cubic LiSc2Ir (Fm-3m) | DFT-r2SCAN | calculated band gap Eg 0.00 eV
orthorhombic MgCd2O3 (Cmc21) | DFT-r2SCAN | calculated band gap Eg 1.29 eV
monoclinic Y5Ir2O12 (C2/m) | DFT-r2SCAN | TDDFT absorption depth at 30.4 nm 10.9 nm | TDDFT absorption depth at 58.4 nm 9.0 nm | reflectivity at 30.4 nm (TDDFT) 3.52 % | reflectivity at 58.4 nm (TDDFT) 6.3 %
CaAg6Ge2 (P-3m1) | r2SCAN+rVV10 | average volume per atom 18.8 Å³ per atom
trigonal Sr2GeO4 (P-3m1), temperature: 300, mass of: Sr, mass: 40.1 | Boltzmann equation in the hybrid HSE06, with Sr's mass set to 40.1 | orientationally averaged κph at T = 300 K from the BTE with HSE06 force constants and an artificial mass for one element 2.23 W m-1 K-1 | phonon thermal conductivity κph in the best heat-conducting direction at 300 K from HSE06 Boltzmann transport, with the mass of one atomic species altered 3.54 W m-1 K-1 | smallest principal value of the HSE06 BTE lattice thermal conductivity tensor at 300 K with the mass of one element artificially altered 1.57 W m-1 K-1 | lattice thermal conductivity anisotropy ratio κ_max/κ_min at 300 K (BTE, HSE06, one element's mass changed) 2.26 | HSE06-BTE mean phonon thermal conductivity κph at 300 K with no isotope disorder and the mass of one element substituted 2.24 W m-1 K-1 | average fractional linewidth Γ/ω at T = 300 K from the HSE06 phonon BTE with a fictitious mass for one atomic species 3.67 %
monoclinic Cu2ZnGeTeS3 (Cm) | DFT-r2SCAN | maximum directional lattice thermal conductivity at 300 K from the Boltzmann transport equation with r2SCAN 7.53 W m-1 K-1
pre-perovskite PbTiO3 | DFT-HSE06 | calculated band gap Eg 3.45 eV
orthorhombic La2Pd4Cu3 (Cmce), (0 2 1) face | DFT-r2SCAN | E_vac − EF 4.02 eV
cubic LiNi2Si (Fm-3m) | DFT-r2SCAN | average volume per atom 10.3 Å³ per atom
Fe2TiSi (Fm-3m), temperature: 300, mass of: Si, mass: 18.0 | Boltzmann equation in r2SCAN, with Si's mass set to 18 | relative coherence contribution to the lattice thermal conductivity at 300 K (BTE, r2SCAN, one element's mass changed) 0.25 % | Γ_4ph/Γ_total of heat-carrying phonons at 300 K (r2SCAN, BTE, mass of one element changed) 2.6 % | phonon MFP at 50% κL accumulation at 300 K from the r2SCAN BTE with the atomic mass of one element modified 76.9 nm | r2SCAN phonon thermal conductivity in the a direction at 300 K from Boltzmann transport theory with one element's mass artificially altered 58.16 W m-1 K-1 | phonon thermal conductivity along the b axis at T = 300 K from r²SCAN Boltzmann transport calculations with the mass of one atomic species modified 58.16 W m-1 K-1 | phonon thermal conductivity in the c direction at 300 K from the BTE with r2SCAN force constants and one element assigned a different mass 58.16 W m-1 K-1
hexagonal ZrAsH (P-6m2) | DFT-HSE06 | calculated minimum direct band gap 0.11 eV
YCoGe2 (Cmcm) | DFT-r2SCAN | average volume per atom 17.5 Å³ per atom
chalcopyrite CdSnAs2 (I-42d) | r2SCAN+rVV10 | ρ_calc 5.65 g cm⁻³ | signed distance to the hull of all other phases (positive above) -52 meV/atom | cohesive energy per atom 2.90 eV atom⁻¹; vs experimental value: density 5.72 g/cm³ (chalcopyrite)
hexagonal Mn5Si3 (P63/mcm) | DFT-r2SCAN | EFM − E_min (minimum over collinear and non-collinear orders) 0.0 meV per magnetic atom
rhombohedral Pt2CuSi4 (R-3m) | DFT-r2SCAN | ΔEf -0.33 eV atom⁻¹
orthorhombic ScSbTe3 (Pnma) | r2SCAN+rVV10 | ρ_calc 5.62 g cm⁻³ | signed distance to the hull of all other phases (positive above) 21 meV/atom | cohesive energy per atom 3.67 eV atom⁻¹